Computed values

r2SCAN ΔSCF on r2SCAN+rVV10 geometries predicts that an N atom (in C5H15N2Si; bonded to 2 C and Si) of reacted SiMe2(NMe2)2 (split into C5H15N2Si (on Mo) and CH3 (on Mo)) on clean Mo(110) (coverage 0.89 per nm²) (remark: its lab check passed, but had no case like this; other products may be lower; the hole is probably overscreened in this small cell) has a core-level N 1s binding energy (from the Fermi level, calibrated to one measured line) of 398.50 eV.
HSE06 + transition-state theory with r2SCAN prefactors gives interstitial H in amorphous In-Ga-Zn oxide (In:Ga:Zn = 1:4:1) (174-atom sample no. 7) (remark: a learned potential made the glass; the activation energy is too high, to judge by measurements) a log10 of the defect's diffusivity in cm²/s (at 100 °C, Fermi level at the conduction band minimum, with trapping at charge -1) of -18.7, a log10 of the defect's diffusivity in cm²/s (at 200 °C, Fermi level at the conduction band minimum, with trapping at charge -1) of -15.2, a log10 of the defect's diffusivity in cm²/s (at 300 °C, Fermi level at the conduction band minimum, with trapping at charge -1) of -12.9 and a log10 of the defect's diffusivity in cm²/s (at 400 °C, Fermi level at the conduction band minimum, with trapping at charge -1) of -11.3.
r2SCAN+rVV10//rev-vdW-DF2 predicts that the decomposition of adsorbed CH$_3$CH$_2$CH to adsorbed CH$_3$CH$_2$C and adsorbed H on the silicon-terminated (10-11) face of hexagonal MoSi$_2$ (remark: the same calculation in rev-vdW-DF2 missed its lab check) has an activation barrier from the adsorbed reactant of 0.89 eV.
PBE0-D3(BJ)//ωB97X-D3(BJ) predicts that the gas-phase dissociative electron attachment e⁻ + iPr → CMe2 + H⁻ (parent molecule: isopropyl radical) (remark: not checked against measurements; a ground state's spin is unsure) has a thermochemical threshold energy at 0 K of 3.94 eV.
RPBE//r2SCAN+rVV10 predicts that the reaction O-H* + Hf(NEtMe)4 → O-Hf(NEtMe)3* + HNEtMe (first ligand exchange) on hydroxylated monoclinic ZrO2(001), with 7.5 bridging OH per nm² (1.07 nm² cell) (remark: r2SCAN+rVV10 missed its lab check on barriers; crowded by its periodic images) has an activation barrier (from the adsorbed state) of -0.07 eV, a transition-state energy (relative to the separated reactants) of 1.73 eV and a reverse barrier (from the adsorbed products) of 0.29 eV.
r2SCAN+rVV10 predicts that the reaction HfCp(NMe2)3 → C11H22HfN3* + H* (by C-H scission; HfCp(NMe2)3 = (cyclopentadienyl)tris(dimethylamido)hafnium) at a full inhibitor layer of acetylacetone (enol) (bound by Hacac → C5H7O2* + ½ H2; 2.5 per nm²) on clean Ru(0001) (1.57 nm² cell) (remark: the inhibitors move aside, over an unknown barrier) has a reacting C-H distance at the transition state of 1.67 Å, a reacting H-Ru distance at the transition state of 2.10 Å and a reacting C-Ru distance at the transition state of 2.47 Å.
DFT-r2SCAN gives wurtzite GaN containing 33.3 at.% lanthanum relative to total cations ((0001) film at 0% biaxial strain, one quasi-random Ga32La16N48 cell) (remark: the same calculation in HSE06 missed its lab check) a calculated band gap (counting any defect levels) of 1.52 eV.
r2SCAN+rVV10 gives an unsupported 8-cation-layer Hf$_{0.5}$Zr$_{0.5}$O$_2$ (112) slab cleaved from the tetragonal P42/nmc phase (indexed on a 3.6 × 3.6 × 5.2 Å cell, Hf and Zr in alternate planes, with 3 H2O taken up on each face per 37 Å² cell) (remark: not checked against measurements; it may have no barrier to the lower form; only metastable) a mean bond length of OH bound to 3 cations (at the surface) of 2.31 Å, a mean Bader charge of OH bound to 3 cations (at the surface) of -0.70 e and a mean Bader charge of H2O bound to no cations (at the surface) of 0.00 e.
DFT-HSE06 predicts that interstitial Co in 4H-SiC (P63mc) (4H polytype, charge 0, spin 1/2, about Cs symmetry, nucleus: C with 4 Si at 1.81 to 1.95 Å and 1 Co at 1.98 Å, 1.98 Å from the atom with the most spin) (remark: this charge is never the stable one) has a principal ¹³C hyperfine value (smallest in size) of -2.03 MHz, a principal ¹³C hyperfine value (middle in size) of -7.41 MHz, a principal ¹³C hyperfine value (largest in size) of -9.49 MHz and a core-polarization part of the isotropic ¹³C hyperfine coupling of -0.15 MHz.
PBEsol + Landauer transport gives Sn substituting for Al at the Σ5 (310)[001] symmetric tilt grain boundary in CsCl-type RuAl (3.55 solute atoms per nm²) (remark: the same calculation in r2SCAN missed its lab check on pure metals' clean boundaries; may not be converged) a specific resistance added to the clean boundary's of 0.090 fΩ m², a specific resistance of 2.34 fΩ m², a mean electron reflection probability of 75.4 % and a Landauer conductance per area of 0.3226 ×10¹⁵ S/m².
r2SCAN ΔSCF on HSE06 geometries predicts that an O atom (bonded to 1 Ga at 1.86 Å and 2 In at 2.15 to 2.34 Å; 2.8 Å from the defect's centre; 1.6 Å into the amorphous InGaZnO4 from the interface) at an O vacancy with added H (charge +1; 0.4 Å into the amorphous SiO2 from the interface) in a stack of amorphous InGaZnO$_4$ with an amorphous SiO$_2$ overlayer (remark: atoms' shifts narrowly missed their lab check; one small model of the interface) has a core-level O 1s binding-energy shift (relative to the same atom without the defect) of 0.50 eV.
DFT-r2SCAN predicts that platinum incorporated on the nickel sublattice in Ni1 Si2 (Fm-3m) (remark: not checked against measurements; the real crystal may never be dilute in its defects) has a formation energy relative to that of Pt's most stable site (extreme Ni-rich limit, where a native defect costs no energy) of 0.40 eV, a formation energy relative to that of Pt's most stable site (extreme Si-rich limit, where a native defect costs no energy) of 0.00 eV and a formation energy relative to that of Pt's most stable site (chemical potentials midway between their two extremes) of 0.00 eV.
r2SCAN on r2SCAN+rVV10 geometries gives a surface W atom (bonded to 10 W, and to O of the adsorbate; 0.1 Å above the adsorbate-free surface's top heavy atom; one of 3 alike) beside intact adsorbed acetic acid on bare W(110) (coverage 0.88 per nm²) (remark: at best metastable, as a reacted form is lower) a Bader charge of W (ground state) of 0.25 e, a Bader charge of W (with the core hole, counting its charge) of -0.31 e and a range of the initial-state W 4f7/2 shifts over the like atoms (highest less lowest) of 0.05 eV.
DFT-HSE06 predicts that substitutional defect C_S in an unsupported 1T-SnS$_2$ sheet one monolayer thick (remark: not checked against measurements) has a formation energy when neutral (from graphite and α-S) of 5.00 eV.
HSE06 on r2SCAN geometries predicts that an In atom (bonded to 6 O; 3.24 Å from the defect) at interstitial H (charge -1; as a hydroxyl; nearest metals In at 2.6 Å, In at 2.7 Å, In at 3.0 Å, In at 3.2 Å and In at 3.2 Å) in In$_2$O$_3$ with an amorphous structure (remark: such values missed their lab check, which had only other elements; a learned potential made the glass; it may ionize in a larger cell; metals trap two of the electrons, and in HSE06 such forms are almost never as stable as charge +1; includes a lasting rearrangement of the glass) has a quadrupole coupling C_Q of ¹¹⁵In of 129 MHz.
RPBE on rescaled rev-vdW-DF2 geometries predicts that one B dopant at a first-layer Rh lattice site of the Rh(100) slab (B relaxes off the site) (remark: the same calculation in rev-vdW-DF2 missed its lab check on pure metals) has a substitution energy (B taken from gaseous BH3 minus 3/2 H2, Rh returned to solid Rh) of -1.02 eV and a segregation energy (from the like site 3.7 Å deep, negative if this site is favored) of -1.28 eV.
r2SCAN+rVV10 gives an F atom (bonded to Al of the surface; accepting 2 H bonds from N) of reacted HF (split into F (on Al) and H (on N)) on AlN(0001) with its top Al layer fully capped by NH$_2$ and NH$_3$ in a 3:1 ratio (coverage 1.00 per nm²) (remark: the slab has an unscreened polarization field; other products may be lower) a bond length F-Al (to the surface) of 1.72 Å, a shortest hydrogen-bond length from H to its acceptor (accepted from N) of 2.15 Å and a height above the adsorbate-free surface's top heavy atom of -0.2 Å.
r2SCAN (VASP) predicts that Ru substituting for Al at the (111) antiphase boundary in Al3 Sc1 (Pm-3m) (with a shift of 1/2[1-10]) has a Bader charge of Ru (on the site nearest the fault plane) of -2.5 e, a shortest Ru-Al distance (on the site nearest the fault plane) of 2.724 Å, a displacement of Ru off its site (on the site nearest the fault plane) of 0.05 Å, a Bader charge of Ru (far from the fault) of -2.6 e, a shortest Ru-Al distance (far from the fault) of 2.758 Å and a displacement of Ru off its site (far from the fault) of 0.01 Å.
CCSD(T)//PBE0-D3(BJ) predicts that the gas-phase reaction IrI3 + H2 → IrHI2 + HI (remark: not checked against measurements; a ground state's spin is unsure; the program warned about an electronic state) has a reaction enthalpy at 298 K of 22.9 kJ/mol.
DFT-r2SCAN gives a metal with a share of the trapped electrons at an O vacancy (charge 0) in amorphous InGaZnO4 of low density (5.53 g/cm³) (remark: such values missed their lab check; a learned potential made the glass; some sites may ionize in a larger cell; some sites include a lasting rearrangement of the glass) a size of the quadrupole coupling C_Q of ⁷¹Ga (mean over 22 sites where that is Ga) of 16.7 MHz, a size of the quadrupole coupling C_Q of ⁷¹Ga (lowest of 22 sites where that is Ga) of 3.6 MHz, a size of the quadrupole coupling C_Q of ⁷¹Ga (highest of 22 sites where that is Ga) of 26.9 MHz and a scatter (1σ) of the size of the quadrupole coupling C_Q of ⁷¹Ga (over 22 sites where that is Ga) of 6.0 MHz.
PBE0-D3(BJ)/SMD//B3LYP-D4 gives Si-Si oxidation in Si(SiH$_3$)(OH)$_2$-SiH$_3$ (Si cluster model) by aqueous H$_2$O$_2$ + NH$_3$ (3 further explicit waters, etchant at 1 mol/L, its parts already together, multistep oxidation) (remark: this method missed its lab check) a Gibbs energy of the reactant complex relative to the separated reactants (25 °C) of 7.9 kJ/mol, a Gibbs energy of the first transition state relative to the separated reactants (Si-O forms, 25 °C) of 52.9 kJ/mol, a Gibbs energy of the intermediate relative to the separated reactants (adduct, 25 °C) of 27.6 kJ/mol, a Gibbs energy of the second transition state relative to the separated reactants (Si-O forms, Si-Si breaks, O-O breaks and H transfer, 25 °C) of 35.8 kJ/mol and a Gibbs energy of the product complex relative to the separated reactants (25 °C) of -511.6 kJ/mol.
r2SCAN-D4/SMD//B3LYP-D4 gives the conversion of CH$_3$C(O)OOH and SiH(GeH$_3$)$_3$ to CH$_3$COOH and Si(OH)(GeH$_3$)$_3$ in an aqueous medium (undissociated molecules at 1 mol/L in pure water, no explicit solvent) (remark: checked against only a few measurements) a Gibbs energy of reaction at 25 °C of -386.9 kJ/mol.
ωB97X-D3(BJ) predicts that gaseous Bi(SiH3)3⁺ (doublet, cation of: tris(silyl)bismuth) has a Bi-Si distance (center to ligand) of 2.603 Å, a smallest Si-Bi-Si angle of 114 degrees and a largest Si-Bi-Si angle of 115 degrees.
r2SCAN+rVV10//rev-vdW-DF2 predicts that SiH2Cl2 adsorbed on Si-terminated HfSi(210) (axes b < c < a) (remark: the same calculation in rev-vdW-DF2 missed its lab check) has an adsorption energy (negative if bound) of -1.76 eV and a formation energy (against HCl(g), SiH4(g) and H2(g)) of -3.43 eV.
rev-vdW-DF2 predicts that gaseous Cr(hfac)3 (from the crystal with space group P21/c, 4 formula units per primitive cell) has a dipole moment of 0.02 D and a mean Cr-O bond length of 1.949 Å.
DFT-r2SCAN predicts that a Si dangling bond (backed by three Si) with added OH near the interface of HfO2 on Si(001) (0.7 Å into the Si from interface 2, the lower (001) face of Si against HfO2) (remark: one site in one model; the site was built around H, so may be tight; a lower structure may be missing; the passivant also bonds to other atoms; a nearby site is lower; a lower state of another sort isn't counted; not checked against measurements) has a passivation reaction energy (negative if exothermic) exchanging atoms with O2 molecules and H2 molecules (Fermi level at mid-gap of Si) of -4.63 eV and a passivation reaction energy (negative if exothermic) from H2O, releasing 1/2 H2 (Fermi level at mid-gap of Si) of -2.15 eV.
ωB97M-V//ωB97X-D3(BJ) predicts that the gas-phase reaction SiCl3(CH2CH2CH3) + Si(NH2)(OSiH3)3 → SiCl2(NH2)(CH2CH2CH3) + SiCl(OSiH3)3 (second reactant: a molecular model of an amino group on oxide; surface modeled: silicon oxynitride) (remark: not checked against measurements) has a transition-state enthalpy at 298 K (relative to the separated reactants, singlet path, step 2 of 2) of 39.3 kJ/mol.
DFT-PBEsol predicts that epitaxial Zn strained to the in-plane lattice of Mo(100) (remark: the same calculation in r2SCAN+rVV10 missed its lab check on wetting) has an energy per atom to add monolayer 1 from the unstrained bulk metal (negative if it wets) of -1.19 eV, an energy per atom to add monolayer 2 from the unstrained bulk metal of 0.08 eV, an energy per atom to add monolayer 3 from the unstrained bulk metal of 0.12 eV, a change in surface energy from the first monolayer, against the bulk metal of -1.95 J/m², a binding energy per atom of the first monolayer against free atoms (positive if bound) of 2.77 eV and an energy per atom to bury the first monolayer under the substrate's top layer of 2.03 eV.
r2SCAN+rVV10//rev-vdW-DF2 predicts that the reaction AlH2(iPr-amd)* → AlH2* + iPr-amd* on Al/Ni-terminated NiAl(110) (iPr-amd: N,N'-diisopropylacetamidinate) (remark: this method puts whole depositions too far uphill) has a reaction energy (each species adsorbed separately) of 0.98 eV.
HSE06-D3(BJ)//r2SCAN+rVV10 predicts that the reaction H* + H* → H2(g) (recombinative desorption; both atoms leave one Ge atom) with both atoms from the first of two neighbouring top atoms that aren't dimerised (GeH-H and GeH-H) on H-covered Si(001)-2×1, with its top three layers of Ge (2.36 nm² cell) (remark: r2SCAN+rVV10 missed its lab check on barriers) has an activation barrier of 1.73 eV and a reverse barrier (from the adsorbed products) of 0.70 eV.
r2SCAN ΔSCF on r2SCAN+rVV10 geometries gives a C atom (bonded to 3 H and Si; one of 3 alike) of intact adsorbed SiMe3(NMe2) on TaN(100) (cubic, clean, distorted) (coverage 0.65 per nm²) (remark: its lab check passed, but had no case like this; the thin slab distorts; the surface is metastable, as it has a lower form; the slab is probably too thin, so it may be 0.4 eV off; at best metastable, as a reacted form is lower; the hole is probably overscreened in this small cell) a core-level C 1s binding energy (from the Fermi level, calibrated to one measured line) of 285.51 eV.
transition-state theory on optB88-vdW//r2SCAN+rVV10 gives the reaction O-H* + SiPh(OMe)3 → O-SiPh(OMe)2* + MeOH (SiPh(OMe)3 = trimethoxy(phenyl)silane) on amorphous SiO2 with 4.1 OH per nm² (1.45 nm² cell, gas at 10 Pa) (remark: not checked against measurements; one patch of a glass that a learned potential made; the slab has a lower form) a Arrhenius activation energy of desorption of the gaseous product (250 °C) of 0.43 eV and a log10 of the rate constant of desorption of the gaseous product in s⁻¹ (250 °C) of 11.2.